Computed values

[HSE06-D3(BJ)//r²SCAN+rVV10 with a CCSD(T) cluster correction] α-cristobalite SiO2(101) surface with a single-silanol density of 4.9 nm⁻², reaction O-Sn(NMe2)3* + H → O-Sn(NMe2)2* + HNMe2 (ligand's removal by a hydrogen atom; following O-H* + Sn(NMe2)4 → O-Sn(NMe2)3* + HNMe2; the grafted Sn is bonded to one O of the surface), 1.63 nm² cell (remark: not checked against measurements): E_rxn (separated products vs. separated reactants) = -1.49 eV, reaction energy ΔE, separated reactants → adsorbed products (before desorption) = -2.41 eV, desorption energy of the gas-phase product = 0.93 eV
[r²SCAN] Sr-doped, O-deficient tetragonal Hf0.5Zr0.5O2 (P42/nmc) with Sr on 6.25% of cation sites and compensating vacancies on 3.12% of O sites, clamped to the polar phase's (001) plane at -2% biaxial strain, in its own lowest orientation, one quasi-random Hf15Zr15Sr2O62 cell (remark: not checked against measurements; the tetragonal cell is distorted, and is tetragonal only on average): calculated E_gap (counting any defect levels) = 4.36 eV
[HSE06] MgAl2O4 spinel (Fd-3m), As on Al's site (remark: the host's gap may be too narrow): transition level (0/+2) above Ev = 3.68 eV, transition level (0/+2) below Ec = 3.51 eV, transition level (−2/0) above Ev = 6.03 eV, transition level (−2/0) below Ec = 1.15 eV, transition level (−4/−2) above Ev = 6.68 eV, transition level (−4/−2) below Ec = 0.50 eV
[r²SCAN] amorphous InGaZnO_x (In/Ga/Zn molar ratio 5/1/3), O atom (neighbours Ga at 1.83 Å (which has 3 O), Zn at 1.95 Å (4 O), In at 2.16 Å (6 O); 2.6 Å from the defect) at an O vacancy (charge +1; the missing O was bonded to 1 In, 1 Ga and 1 Zn; nearest metals Ga at 1.6 Å, Zn at 1.7 Å, In at 2.3 Å, Zn at 3.4 Å and In at 3.5 Å) (remark: a learned potential made the glass; it may ionize in a larger cell; this form is never the stable one in HSE06): local s spin magnetization inside the PAW sphere = 0.005 electrons, α minus β p-electron population in the atom's PAW sphere = 0.052 electrons
[r²SCAN+rVV10] free-standing TiO2 in the rutile structure (P42/mnm, (110) slab, thickness = 4 cation layers), at +2% biaxial strain, bare (remark: not checked against measurements): effective coordination number in cation layer 1 from the surface, averaged over both faces = 4.9, effective coordination number in cation layer 2 from the surface, averaged over both faces = 5.3
[HSE06 on r²SCAN+rVV10 geometries] 1L-Ga2S3 (α-In2Se3 type), at -4% biaxial strain, relaxed from a polar start, fourfold metal below and sixfold above (remark: not checked against measurements): vertical 2D polarization (up is positive) = -15.64 pC/m, electrostatic potential difference (top vacuum minus bottom vacuum) = -1.767 V
[RPBE] Cu on an interfacial Si site (coincidence interface, Si-terminated CoSi2(111) / Ta-terminated WC-type TaN(0001)), one solute atom per 0.86 nm², matched at 7:12 surface cells, rotated by 10.9°, TaN strained by -2.2% and -2.2% (remark: the same calculation in r2SCAN missed its lab check; an idealized interface, with no sites tried inside the TaN; the conductor would break within itself first): Rice-Wang change in work of separation per solute atom, solute on the CoSi2 fracture surface (negative if embrittling) = 0.49 eV
[r²SCAN] amorphous InGaZnO_x (In/Ga/Zn molar ratio 2/1/2), O atom (bonded to 2 In and 1 Ga; 3.22 Å from the defect) at an O vacancy (charge 0; the missing O was bonded to 1 In and 3 Zn; nearest metals Zn at 1.5 Å, Zn at 1.6 Å, In at 2.0 Å, Zn at 3.1 Å and Ga at 3.6 Å) (remark: not checked against measurements; a learned potential made the glass; with the core hole its sign may differ): initial-state ΔBE(O 1s) vs. the O mean in the defect-free film = 0.07 eV, O 1s binding energy shift in the initial-state approximation, relative to the same atom without the defect = -0.04 eV
[r²SCAN on r²SCAN+rVV10 geometries] bare wurtzite ZnO(10-10), surface Zn atom (bonded to 3 O, and to N of the adsorbate; 0.2 Å above the adsorbate-free surface's top heavy atom) beside the adsorbed product of the step Hf(NMe2)3* → Hf(NMe2)2* + NMe2* (earlier: Hf(NMe2)4 dissociates at its bond to NMe2), coverage 0.75 per nm² (remark: the product may have lower forms): atoms-in-molecules (AIM) charge on Zn in the ground state = 1.25 e, Bader charge on core-ionised Zn, counting the hole's positive charge = 1.78 e
[HSE06] N substituting for S in free-standing monolayer 1T-HfS2 (remark: such sites, shapes and spins missed their lab check): spin magnetic moment per supercell, charge state +1 = 0.0 μB, shortest N–S bond length, charge state +1 = 1.83 angstrom, Bader charge of N for the defect in charge state +1 = -1.43 e, spin magnetic moment per supercell, charge state -1 = 0.0 μB, shortest N–Hf bond length, charge state -1 = 2.04 angstrom, Bader charge of N for the defect in charge state -1 = -1.66 e
[ωB97X-D3(BJ)] gaseous c-C4HF7⁻, doublet, much stretched, anion of: heptafluorocyclobutane: shortest C–F distance = 1.355 angstrom, shortest C-C distance = 1.474 Å, shortest C–H distance = 1.078 angstrom
[CCSD(T)//PBE0-D3(BJ)] gas-phase reaction Al(OMe)3 → AlH(OMe)2 + HCHO (remark: not checked against measurements): ΔH_rxn at 298 K = 208.5 kJ/mol
[HSE06-D3(BJ)//r²SCAN+rVV10] α-Al2O3(0001) slab with a fluorinated surface holding 10.2 F per nm², reaction Al* + 3 F* + 3 HCOOH(g) → Al vacancy + Al(HCOO)3(g) + 3 HF(g) at a top Al atom (originally bonded to 3 F and 3 O), in a rebuilt form of the surface, 1.37 nm² cell (remark: r2SCAN+rVV10 missed its lab check on which materials etch; the starting site has a lower form; the surface has many rebuilt forms, and lower ones may exist): overall ΔE per removed atom = 4.38 eV
[LAK] cubic SrPdSi (P2_13), r2SCAN structure: Fermi velocity averaged over the Fermi surface = 5.51 ×10⁵ m/s
[rev-vdW-DF2] stack of α-In2Se3-type Ga2Se3 (fourfold side up), α-In2Se3-type Ga2Se3 (fourfold side down) and α-In2Se3-type Ga2Se3 (fourfold side up) (bottom to top) in AcBbA BcCaB CbAaC stacking, sites lettered from the bottom, anions in capitals (remark: not checked against measurements): interlayer distance between the facing atomic planes of layers 1 and 2 from the bottom = 3.214 angstrom, interlayer distance between the facing atomic planes of layers 2 and 3 from the bottom = 3.090 angstrom
[rev-vdW-DF2] the reaction Ru(CH3)Cp(CO)2(g) + CH3OH(g) → Ru(s) + CpH(g) + HCHO(g) + 2 CO(g) + CH4(g) (remark: this method missed its lab check, putting depositions too far uphill): ΔEel for the reaction = 2.12 eV, ΔrG at 200 °C, pi = 1 bar for every gas = -0.17 eV, ΔrG at 300 °C, pi = 1 bar for every gas = -0.58 eV, ΔrG at 400 °C, pi = 1 bar for every gas = -0.99 eV